Simulation summary

rev-vdW-DF2 gives the band of the umbrella of CH3 bonded to C (mixed with the wag of CH2 bonded to C and N; 5 modes per cell) at the reacting site after the step Hf(NEtMe)4 → Hf(NEtMe)3* + NEtMe* on bare p(2x2) Si(100) slab with buckled Si–Si dimers (1.2 nm² surface cell) (remark: the product may have lower forms) an intensity-weighted harmonic frequency ΣI_iω_i/ΣI_i of 1342 1/cm.

rev-vdW-DF2//r2SCAN+rVV10 gives the reaction O-H* + MoCl5 → O-MoCl4* + HCl at a full inhibitor layer of aniline (bound by aniline + OH* → C6H6N* + H2O; 4.2 per nm²) on a-HfO2 (6.7 OH/nm²) (surface cell area 1.19 nm²) (remark: not checked against measurements; one patch of a glass that a learned potential made) a transition-state level, with the zero of energy at the separated reactants of 2.11 eV, a transition-state destabilization by the inhibitor (positive if raised), inhibited minus uninhibited surface at their respective best sites of 3.74 eV, a reaction energy to the adsorbed products, relative to the separated reactants of 0.54 eV and a ΔE_r for non-interacting reactants going to non-interacting products of 0.91 eV.

r2SCAN+rVV10//rev-vdW-DF2 gives the reaction Si2H6* → 2 SiH3* on Si-terminated tetragonal MoSi2(112) precovered with 16.9 Si per nm² (supercell area of 1.24 nm²) (remark: the same calculation in rev-vdW-DF2 missed its lab check on clean surfaces' barriers; the surface itself rearranges; the layer rearranges into a lower form than its reference; the layer has a lower arrangement that the search missed; counts from the reactant's rearranged layer) an energy barrier for the surface reaction from the adsorbed initial state of 0.87 eV and an E_TS − E(separately adsorbed products) of 2.52 eV.

scalar-relativistic MP2 predicts that a free pair of neutral cesium and hafnium atoms (lowest-energy state found, classical scattering from the repulsive branch, as a function of c.m. collision energy) (remark: not checked against measurements; less sure, as one determinant describes the pair poorly) has a transport cross section at 100 eV of 5.98 Å² and a transport cross section at 300 eV of 3.78 Å².